DFT results

Crystal & Case & Theory & Remark & log10 of the rate coefficient in s⁻¹ for crossing the barrier out of the adsorbed state at 800 °C & log10 of the rate coefficient in s⁻¹ for crossing the barrier out of the adsorbed state at 1000 °C \\
\hline
H-covered Si(001)-(2×1) with rebonded SB step edges, apart from the reacting sites & reaction SiH3CH3(g) → SiH3* + CH3* (dissociative adsorption) at two neighbouring rebonded atoms at a step's foot (bare Si and bare Si), 4.73 nm² cell & transition-state theory on HSE06-D3(BJ)//r²SCAN+rVV10 & r2SCAN+rVV10 missed its lab check on barriers & 6.5 & 7.2 \\